DFT results

| Compound | Space group | System | Functional | Remark | Result |
|---|---|---|---|---|---|
| substitutional F on the O site in amorphous Ga-Zn-O (Ga:Zn = 1:2) | - | charge +1, as a fluoride ion, with F bonded to Zn at 2.14 Å, Zn at 2.16 Å, Zn at 2.17 Å, Zn at 2.24 Å | r²SCAN | a learned potential made the glass | highest harmonic vibrational frequency of the defect atoms (host fixed) 293 cm⁻¹; net Bader charge of that fluorine atom -0.81 e |
| gaseous AlBr3(CO) | - | name: tribromo(carbonyl)aluminium | CCSD(T)//ωB97X-D3(BJ) | not checked against measurements | IP_vert 10.59 eV; adiabatic ionisation energy 10.08 eV; vertical electron affinity EA_v 0.36 eV; adiabatic EA 1.63 eV; anion vertical electron detachment energy (VEDE) 2.66 eV |
| hafnium disilicide | No. 63 | Hf interstitial (Hf_i) | GGA-PBEsol | the same calculation in r2SCAN missed its lab check on diffusion in compounds; its lowest form is Hf on Si's site plus Si interstitial; a lower path may exist | a-axis diffusion barrier 1.12 eV; diffusion activation energy Q along the a axis, defect formation plus migration, stoichiometric composition at 300 °C 7.32 eV; migration energy along a, referenced to the lowest-energy metastable state on the migration path 0.59 eV; transition-state energy for migration along the a axis, referenced to the unreconstructed defect 1.08 eV; migration barrier along b 4.17 eV; activation energy for diffusion along b (formation + migration), stoichiometric crystal at 300 °C 10.37 eV |
| zinc blende Si0.5Ge0.5 | - | substitutional Ru impurity at the Si site (Ru_Si), ordered alloy, lowest-energy configuration for each charge state | HSE06 | the same atoms are lower as another defect; not checked against measurements | isotropic elastic dipole in charge state 0 (positive for lattice expansion) -0.6 eV |
| water-solvated [RuO(HO2)(O2)(OH)(H2O)] complex | - | trigonal bipyramidal, triplet, ligand bound by 2 O, protonated at O; ligand, in any protonation state: peroxide | ωB97M-V/SMD//B3LYP-D4 with no outer waters | a ligand is largely a radical, so the oxidation state is only formal | Ru charge in Knizia's intrinsic atomic orbital scheme 1.63 e; partial charge of the coordinated O2 group in the intrinsic atomic orbital basis -0.57 e; partial charge of the coordinated HO2 group in the intrinsic atomic orbital basis -0.35 e; IAO-derived charge on the oxo (=O) ligand -0.50 e; sum of IAO atomic charges over the OH ligand -0.37 e; net charge on the water ligand from IAO population analysis 0.17 e |
| substitutional N on the O site in amorphous In-Ga-O (In:Ga = 1:2) | - | at an O site originally bonded to Ga at 1.79 Å, Ga at 1.83 Å | HSE06 (relaxed in HSE06) | a learned potential made the glass; not checked against measurements, and a related check on crystals missed; one site in one model | energy change on filling the oxygen vacancy from ½N2 (charge 0 before and -1 after, Fermi level at the conduction band edge, negative if favourable) 0.74 eV; energy change on filling the oxygen vacancy from ½N2 (charge +2 before and -1 after, Fermi level at the conduction band edge, negative if favourable) -1.76 eV |
| SiH2Cl2 adsorbed on Ni/Si-terminated NiSi(111) precovered with 1.9 acac per nm² | - | 1.54 nm² cell, acac: acetylacetonate | rev-vdW-DF2 | - | net adsorbate charge (Bader partitioning of the electron density) -0.23 e; work-function difference between the surface with and without the adsorbate 0.34 eV; maximum harmonic vibrational wavenumber of the adsorbate 1919 cm⁻¹ |
| a Ga vacancy with added 2 H near the interface of amorphous SiO2 on amorphous InGaZnO4 | - | 2.6 Å into the amorphous InGaZnO4 from interface 1 | HSE06 | one site in one model; this method missed its lab check | a_iso (17O, atom with the most spin, q = 0) -41.7 MHz |
| gas-phase dissociative ionization e⁻ + ZnEt(OH) → ZnEt + OH⁺ + 2 e⁻ | - | - | CCSD(T)//ωB97X-D3(BJ) | not checked against measurements | thermochemical threshold at 0 K 17.37 eV |
| (111) crystal plane of beta-phase PbF2, as a surface | - | reaction Pb* + F* + Sn(acac)2(g) → Pb(acac)* + SnF(acac)(g) at a top Pb atom (originally bonded to 7 F), surface unit cell of 1.35 nm² | RPBE//r2SCAN+rVV10 | not checked against measurements | ligand uptake energy (negative = exothermic) 1.06 eV |
| substitutional N on the O site in amorphous Ga-Zn-O (Ga:Zn = 1:1) | - | at the oxygen site bound to gallium at 1.83 and 1.88 Å and to zinc at 1.99 Å before defect formation | HISS | a learned potential made the glass; not checked against measurements, and a related check on crystals missed; a single hole may be bound too weakly; one site in one model | effective electron correlation energy (U) 0.68 eV |
| amorphous InGaZnO4 of low density (5.24 g/cm³) | - | Ga atom (bonded to 4 O at 1.81 to 1.95 Å), defect-free, quenched sample 6 | HSE06 on r2SCAN geometries | such values missed their lab check; a learned potential made the glass | quadrupole interaction constant C_Q of the ⁷¹Ga nucleus 24.5 MHz |